DFT results

vdW-DF3-opt2 predicts that the Bi_Y defect (12-fold site) in Te1 Y8 (P-62m, #189) (1/24 substitution) has a density of states within about 0.4 eV of the Fermi energy of 1.205 states/eV per atom. r²SCAN gives Mo substituting for Hf in Hf2MnCo3 (P63/mmc) (1 in 12) (remark: not the ground state) a density of states within about 0.4 eV of the Fermi energy of 0.919 states/eV per atom, a spin polarisation in the vicinity of the Fermi level of -23.07 % and a maximum local spin moment of 2.911 μB. SevenNet-0+D3(BJ) (machine-learned potential) gives Cs1 O4 Os1 Rb1 (I-4, #82) (remark: doubtful: it relaxed to a cell whose proportions differ from the given one's by over 8%) a formation enthalpy of -1.35 eV atom⁻¹. optPBE-vdW gives a (100)-cut slab of K2 Pd1 S2 (thickness t ≈ 9 Å) an E_vac − EF of 2.99 eV. PBEsol predicts that a (001)-cut slab of Rh1 V1 (around 13 Å in thickness, indices relative to the ordered structure's axes, outermost Rh exchanged for Ru) has an E_vac − EF of 4.86 eV. HSE06 gives Ag1 Cl4 F2 Fr1 Sn1 (C2, #5) a mh* (harmonic average over directions) of 3.105 m0, a Hill-averaged shear modulus GH of 3.69 GPa, a modulus of elasticity (Hill average) of 9.66 GPa, an isotropic Poisson ratio (VRH) of 0.310, a speed of sound (longitudinal, polycrystalline) of 1.893 km/s and a S-wave velocity of the polycrystalline material of 0.994 km/s. r²SCAN gives Ca3ZrPd4 (P4/mmm) a formation enthalpy of -0.68 eV atom⁻¹. PBEsol predicts that Zr4Ti4CuAg3 (I4mm) has a calculated E_gap of 0.00 eV. r²SCAN predicts that Cu2 La5 Pd1 (Fmmm, #69) has a lattice constant a of 10.40 Å, a cell parameter along the b axis of 10.40 Å and a cell length c of 16.32 Å. MACE-MPA-0+D3(BJ) (machine-learned potential) predicts that Hg substituting for Ga (site 4 of 5) in InGa5As3Sb3 (P1) (1 in 20) has a substitutional energy of 0.73 eV. PBEsol predicts that the (100) facet of Mg2 Sr1 Zn2 (I4/mmm, #139) (6.6 Å thick) has a surface energy of 0.81 J/m2. MS0 gives the (010) surface of CsVCl6 (C2/m) (17.2 Å film) an ionisation energy of 7.45 eV. HSE06 predicts that Zn substituting for P in a sheet of AgP2VS6 (1 in 4) (remark: not the ground state) has an ionisation energy of 6.44 eV. AM05 predicts that Al3 Co1 Ni3 Pt1 (Pm, #6) has a density of states within about 0.4 eV of the Fermi energy of 0.623 states/eV per atom. HSE06 gives the Ga_Al defect in Al3 Co1 Sc3 Sn2 (P31m, #157) (1/9 substitution) a density of states within about 0.4 eV of the Fermi energy of 0.297 states/eV per atom. LDA predicts that a sheet of SnPS3 (R-3) (3 layers) (remark: doubtful: the result may have an error that comes from the set-up or the analysis) has an effective mass of electrons of 1.53 m0. HSE06 predicts that N substituting for S in famatinite Cu3SbS4 (I-42m) (12.5% N) has a density of states within about 0.4 eV of the Fermi energy of 0.333 states/eV per atom. rMS-RPBEl gives the neutral Pd_La defect in In1 La2 Pd3 Si4 (P-4m2, #115) (simulation box of 30 atoms) a density of states within about 0.4 eV of the Fermi energy of 0.363 states/eV per atom. r²SCAN predicts that C3 Co1 N3 Sr3 (P63/m, #176) has a calculated E_gap of 1.24 eV. vdW-DF2 predicts that the neutral Ti_Cu defect (12-fold site) in Cu4 Si2 Ti3 (P-62m, #189) (pure-element reservoirs, 27-atom supercell) (remark: doubtful: it includes the strain energy of another functional's geometry) has a formation energy E_f of 0.84 eV. PBEsol predicts that MgLaCuAs2 (P3m1) has a mh* (harmonic average over directions) of 0.299 m0. r²SCAN predicts that Cd substituting for Pd in ScPd (Pm-3m) (1 in 16) has a substitutional energy of 1.40 eV. HSE03 predicts that the (11-20) facet of Cd1 In1 P1 S1 (R3m, #160) (4.1 Å thick) has an EA of 3.43 eV. PBEsol predicts that the neutral He_i defect in Cr5 Cs1 S8 (C2/m, #12) (pure-element reservoirs, 28-atom supercell) (remark: not the ground state) has a formation energy E_f of 0.67 eV. PET-OMat-S (machine-learned potential) predicts that Cr15Sb (I41/amd) (far pair) (remark: doubtful: the cell, or its vacuum, may be too small for this result) has a defect–defect interaction energy (negative if attractive) of -0.033 eV. r²SCAN predicts that the Au_Ag defect (site 1 of 4) in Ag4 Al1 Cu3 (R3m, #160) (1/16 substitution) has a lattice constant a of 2.809 Å, a cell length c of 52.65 Å, a ⟨dNN⟩ (dopant site, 12-fold coordination) of 2.815 Å and a ΔV/V (per-atom volumes) of 0.106 %. r²SCAN gives the (100) facet of Cl1 Gd1 O1 (P4/nmm, #129) (9.7 Å thick) an EA of 1.94 eV. HISS gives the (110) facet of K2 Pd3 Se4 (Fmmm, #69) (10.9 Å thick) a calculated E_gap of 0.00 eV. r²SCAN gives Ti substituting for Sc in Sc4Ru3In (P4/mmm) (1 in 16) a lattice constant a of 4.570 Å, a cell length c of 6.711 Å, a ⟨dNN⟩ (dopant site, 13-fold coordination) of 2.928 Å and a ΔV/V (per-atom volumes) of -0.743 %. PBEsol gives ordered CdSiSb0.5P0.5As (C2, #5) an average volume per atom of 24.4 Å3/atom. Measurements on CuAlSe2 (I-42d) find a band gap of 2.7 eV (chalcopyrite, direct). LDA gives chalcopyrite CuAlSe2 a calculated maximum bandgap in the neighbourhood of the Fermi energy of 0.825 eV and a calculated highest occupied to lowest unoccupied eigenvalue gap of 0.825 eV. r²SCAN predicts that Hf3 P1 (I-4, #82) has a lattice constant a of 10.72 Å and a cell length c of 5.276 Å.